Computed values

| crystal | symmetry | case | functional | result |
|---|---|---|---|---|
| ordered PtGe0.5Si0.5 | - | (100) surface slab, about 7 Å thick (on the ordered crystal's own axes), with Sn for the outermost Ge | DFT (LDA) | density of states within about 0.2 eV of the Fermi level 0.399 states/eV per atom |
| Nb1 S6 Sn1 V1 | Cm | two-dimensional (2D) nanosheet, 2 layers | rev-vdW-DF2 | density of states within about 0.2 eV of the Fermi level 0.443 states/eV per atom; spin polarisation near the Fermi level 15.64 %; largest spin moment on one atom 0.786 μB |
| famatinite-type Cu3SbSe4 | - | (1 0 0)-oriented surface, 11.5 Å film | DFT-r2SCAN | density of states within about 0.2 eV of the Fermi level 0.483 states/eV per atom |
| rock salt hafnium nitride | Fm-3m | (0 0 1)-oriented surface, 4.5 Å film | WC | density of states within about 0.2 eV of the Fermi level 0.472 states/eV per atom |